Computed values

Within rev-vdW-DF2, a 4-layer stack of MoSi2N4 in AbBcBbA BcCaCcB CaAbAaC AbBcBbA stacking (anion positions in capital letters, lowest atomic plane first) (remark: not checked against measurements) is found to have a valence band edge E_v relative to the vacuum above the top surface of -5.156 eV and a conduction band minimum relative to the top vacuum level of -3.831 eV.

the Si–Ge bond-breaking reaction of water with SiH2(GeH3)-GeH3 (a cluster mimicking SiGe) promoted by aqueous ethane-1,2-diamine (extra explicit waters: 3, etchant: 1 M, mechanism: associative) was studied in PBE0-D3(BJ)/SMD//B3LYP-D4 (remark: this method missed its lab check; no saddle was found, so a constrained structure stands in for it), where its ΔG‡(TS2) with respect to the separated reactants for Si–Ge bond scission at 25 °C equals 64.8 kJ/mol.

gaseous W(CO)2(NO) (name: dicarbonyl(nitrosyl)tungsten) was studied in binary-encounter-Bethe (BEB) theory on Hartree-Fock orbitals with an ωB97M-V threshold (remark: not checked against measurements; Hartree-Fock's electronic state may differ from DFT's), where its Maxwellian EII rate coefficient at kT_e = 2 eV equals 7.1e-16 m³/s, its Maxwellian EII rate coefficient at kT_e = 3 eV equals 4e-15 m³/s, its Maxwellian EII rate coefficient at kT_e = 5 eV equals 2e-14 m³/s and its Maxwellian EII rate coefficient at kT_e = 10 eV equals 9.2e-14 m³/s.

The etch step (*O)2Si(CH3)2 + HF(g) + H2O(g) → (*O)2SiF(CH3) + CH4(g) + H2O(g) (HF replacing CH3, with H2O as the proton's relay) on amorphous SiO2 with 4.1 Si-CH3 per nm² (at the Si that starts bonded to O at 1.64, O at 1.65, C at 1.84 and C at 1.85 Å, whose 1.85 Å bond breaks, 1.45 nm² cell) was studied in r²SCAN+rVV10 (remark: may include the release of crowding strain; one patch of a glass that a learned potential made; one site of one small amorphous model), where its E_HOMO − E_vac of the slab (after the step, any gaseous product desorbed) equals -7.76 eV, its position of the slab's lowest empty electronic level after the step and loss of any gaseous product (vacuum level set to zero) equals -1.28 eV and its change in supercell dipole along the outward surface normal, from the pre-reaction surface to the post-reaction surface free of gaseous products equals -0.15 e Å.

Within collision-limit rate theory on r²SCAN-D4//ωB97X-D3(BJ), the gas-phase ligand exchange ScCp2Cl + AlH3 → ScHCp2 + AlH2Cl (remark: not checked against measurements; no saddle was found, and the real rate may be far lower; the pair may be trapped as a complex) is found to have a log10 rate constant (upper bound, cm3 molecule-1 s-1, 100 °C, high-P limit) of -16.5, a log10 rate constant (upper bound, cm3 molecule-1 s-1, 200 °C, high-P limit) of -14.8, a log10 rate constant (upper bound, cm3 molecule-1 s-1, 300 °C, high-P limit) of -13.7 and a log10 rate constant (upper bound, cm3 molecule-1 s-1, 400 °C, high-P limit) of -12.9.

Within DD-RSH-CAM, Sn_Se in gamma-InSe (3a site, CN = 3 (In), d_avg = 2.65 Å) (remark: a charge may not be stable) is found to have a charge-state transition level (-/2-) referenced to the VBM of 1.25 eV and a charge-state transition level (-/2-) under the CBM of 0.19 eV.

Within ωB97M-V/SMD//B3LYP-D4, the second intermediate in the aqueous cleavage of the Si-Si bond of SiH2(OH)-Si(SiH3)2GeH3 (a cluster model of SiGe) by HF2⁻ (3 further explicit waters, etchant at 1 mol/L, associative path; at this point: adduct) is found to have a Wiberg index of the scissile Si–Si bond to the leaving group of 0.93, a charge of the central Si in Knizia's intrinsic atomic orbital scheme of 0.95 e, a q_IAO(leaving Si) of -0.19 e and a Si-F Wiberg bond order (new bond) of 0.45.

BaPd2Bi2 (P21/m) (r2SCAN structure, axes b < a < c) was studied in r²SCAN + Boltzmann transport with a constant mean free path (remark: this method missed its lab check; without dispersion, so weakly bound layers or chains may lie too far apart; the bands' parts of the mean Hall coefficient nearly cancel, so unequal scattering could change even its sign; so anisotropic that a polycrystal's value can lie far from the mean), where its orientationally averaged weak-field ordinary Hall coefficient at 295 K equals 0.767 ×10⁻¹⁰ m³/C.

Hf(OH)4(H2O)2 + C6H8O7 = Hf(C6H5O7)(OH)(H2O)3 + 2 H2O (aqueous) (ligand, in any protonation state: citrate) was studied in PBE0-D3(BJ)/SMD//B3LYP-D4 with no outer waters (remark: not checked against measurements, and ωB97M-V/SMD's mean absolute error on binding constants is 8.1 log units), where its logarithmic equilibrium constant log K at 25 °C equals 13.6.

Within optB88-vdW//r²SCAN+rVV10, Mo(CO)6 adsorbed on a-HfO2 (6.7 OH/nm²) (surface cell area 1.19 nm²) (remark: not checked against measurements; one patch of a glass that a learned potential made) is found to have an adsorption energy of the intact molecule, negative when bound of -0.83 eV.

Within rev-vdW-DF2, the conversion of surface-bound Al(CH3)3 and MoOF4 into surface-bound Al(CH3)3F and MoOF3 on Mo(110) (remark: this method puts whole depositions too far uphill) is found to have a ΔE of reaction with adsorbates at infinite separation of -0.42 eV.

The H_i–Sc_Ga pair in GaN (charge -1, Cs symmetry, local vibrational mode: the highest of 4, mainly a stretch of Sc-H) was studied in r2SCAN, where its harmonic vibrational wavenumber equals 1642 1/cm and its harmonic wavenumber with deuterium substituted for the hydrogen atom of the defect equals 1175 1/cm.

the gas-phase dissociation SnMe2(SiH3)⁺ → SnMe2⁺ + SiH3 was studied in ωB97M-V//ωB97X-D3(BJ) (remark: not checked against measurements), where its 0 K dissociation energy equals 2.90 eV.

Y in place of Zr paired with a vacancy of O at the 180° domain wall on (010) in polar orthorhombic (Pca21) ZrO2 (with the tetragonal pattern kept and the polar layers in register, charge +1, defect at (0, 0, 0) and (-0.25, -0.25, -0.25) of the non-polar parent's cell, 3-fold O site, one defect per 54 Å² of wall, wall moving with oxygen staying in its cation tetrahedron) was studied in PBEsol on r²SCAN+rVV10 geometries (remark: not checked against measurements; the defect's form is only metastable; the wall slides freely from some places; only estimated from the clean wall's barrier; uncorrected for its images' field, which can attract the wall), where its overall activation energy for the domain wall to cross the defect, easier direction equals 1.220 eV and its overall activation energy for the domain wall to cross the defect, harder direction equals 1.267 eV.

The open step along [11-2] on the (111) surface of Al3Sc (L12 structure, unreconstructed, one layer high, from the vicinal (243) surface with terraces 8.6 Å wide, lowest-energy edge termination in PBEsol at midway chemical potentials, whose least coordinated atom is Sc with 6 neighbours, with 0.33 more Sc atoms per period than the crystal and its terraces would have) was studied in PBEsol (remark: the same calculation in r2SCAN+rVV10 missed its lab check), where its step formation energy per period at chemical potentials midway between the elemental limits equals 1249 meV, its step energy per unit length at chemical potentials midway between the pure-element limits equals 125.2 meV/Å, its ledge energy per edge period in equilibrium with a pure aluminum reservoir equals 1563 meV and its ledge energy per edge period in equilibrium with a pure scandium reservoir equals 935 meV.

ZrO2:Sr (Pca2₁, 3.12% cation-site substitution, 1.56% of O sites vacant for charge balance) (Zr31SrO63 SQS (one configuration), (001) film, in-plane strain -2% biaxial, single domain, long axis labelled 1, polarization axis labelled 3 with its sense taken from the fluorite parent) was studied in r2SCAN (remark: not checked against measurements), where its piezoelectric constant e31 equals -0.85 C/m², its piezoelectric constant e32 equals -2.01 C/m², its piezoelectric constant e15 equals -0.08 C/m² and its piezoelectric constant e24 equals 0.76 C/m².